| Crystal | Functional | Net Bader charge on the adsorbate [e] | Work function change on adsorption (one adsorbate per 1.35 nm²) [eV] | Highest harmonic wavenumber of the adsorbate [cm-1] |
|---|---|---|---|---|
| CCHCHCHCHCC on Ru(10-15) | rev-vdW-DF2 | -1.34 | -0.36 | 3079 |